Calculated properties

DFT (LDA) run on L12 ScAl3 (Pm-3m) finished: net spin moment = 0.00 μB per atom
DFT (r2SCAN) run on Y2AuGe (Amm2) finished: surface energy of the most stable facet and termination = 1.18 J m-2
RPBE run on tetragonal YZrSb (I4/mmm), (001) face finished: H adsorption energy (RPBE) = -0.28 eV, S adsorption energy (RPBE) = -1.85 eV, hydrogen adsorption energy minus sulfur adsorption energy calculated with the RPBE functional = 1.58 eV
DFT (r2SCAN) run on Ni2HfSi (Pnma), (101) surface (remark: on (101), nearest to Hf and Si) finished: dissociation barrier of adsorbed H2O (r2SCAN) = 0.20 eV, TS energy for H2O bond scission calculated with the r2SCAN meta-GGA = -1.065 eV, r2SCAN final-state (FS) energy of H2O split into neighbouring adsorbates = -2.61 eV
r2SCAN+U+rVV10 run on double perovskite Sr2NiUO6 (remark: the magnetic order is undecided) finished: net spin moment = 0.00 μB per atom
DFT (r2SCAN) run on inverse perovskite Ba3SiO, (001) face finished: surface energy γ = 0.51 J m-2
DFT (r2SCAN) run on orthorhombic GdYAl (Pnma) finished: surface energy of the most stable facet and termination = 1.05 J m-2, work function of the most stable termination of the lowest-energy surface = 3.10 eV
DFT (r2SCAN) run on Pd5CdS (P4/mmm) finished: B_0 = 154 GPa
hybrid DFT (HSE06) run on orthorhombic Sr2SnSe4 (Ama2) finished: calculated lowest direct bandgap = 2.89 eV, calculated SOC-corrected band gap = 2.77 eV
r2SCAN+rVV10 run on ReO3-type scandium fluoride finished: ΔE_f = -4.27 eV per atom; vs experimental value: formation enthalpy = -389.4 kcal/mol (298 K)
DFT (r2SCAN) run on orthorhombic SrNd2O4 (Pnma) finished: volume per atom = 15.9 Å³/atom
DFT (r2SCAN) run on L12 GdAl3 finished: calculated density = 5.12 g cm⁻³, E_compound − E_competing phases = 33 meV per atom, cohesion energy = 4.12 eV per atom, DOS at E_F = 0.27 per eV per atom; vs experimental value: GdAl3 (hexagonal, P63/mmc): density = 4.96 g/cm³
DFT (r2SCAN) run on hexagonal YHf3N4 (P6_3/mmc) finished: calculated density = 11.55 g cm⁻³, E_compound − E_competing phases = 39 meV per atom, cohesion energy = 7.20 eV per atom, DOS at E_F = 0.28 per eV per atom
r2SCAN+rVV10 run on tetragonal MgZr4N5 (I4/m) finished: volume per atom = 11.7 Å³/atom
rev-vdW-DF2 run on tetragonal Nb3Se2 (I4/mmm) finished: calculated density = 7.45 g cm⁻³, E_compound − E_competing phases = 23 meV per atom, DOS at E_F = 0.40 per eV per atom
DFT (r2SCAN) run on monoclinic CaRh3 (C2/m), (001) face finished: work function Φ = 2.81 eV
r2SCAN+rVV10 run on monoclinic Y5SnTe5 (C2/m) finished: net spin moment = 0.00 μB per atom
DFT (r2SCAN) run on monoclinic Hf5Nb5C9 (Cm), spin-unpolarized finished: volume per atom = 12.4 Å³/atom
DFT (r2SCAN) run on LaPdCuGa2 (P4/nmm) finished: volume per atom = 19.1 Å³/atom
DFT (r2SCAN) run on Nb2WMo2 (Cmcm) finished: volume per atom = 16.5 Å³/atom
DFT (r2SCAN) run on t-hafnium oxide finished: calculated band gap E_g = 5.23 eV; vs experimental value: HfO2 (phase not stated): band gap = 6.0 eV (gate oxide)
r2SCAN+rVV10 run on orthorhombic Ba3InAs3 (Cmce), elements: metals (remark: another defect is cheaper) finished: lowest energy change on exchanging the positions of two dissimilar atoms = 2.36 eV
DFT-PBEsol run on tetragonal BaMg4Si3 (P4/mmm) finished: ΔE_f = -0.31 eV per atom
DFT (r2SCAN) run on triclinic Lu4Zr3O12 (P-1) finished: energy of the self-trapped electron level below the conduction band edge = 1.54 eV, E_ST (electron) = 0.54 eV, E_CBM − E_level for an electron self-trapped on zirconium = 1.54 eV